First-principles data

[HSE06 (relaxed in HSE06)] interstitial hydrogen in amorphous InGaZnO₄ quenched at 3 K/ps, averaged over sites (remark: a learned potential made the glass; not checked against measurements; the RPA puts such levels lower in energy): transition level below conduction band (+1/-1, counting only the hydride at -1) = -0.90 eV